Crystal  Space group  Case  Functional  IP [eV]
K3P  P63/mmc  (0001) surface, 5.1 Å film  revPBE+D3(BJ)  1.93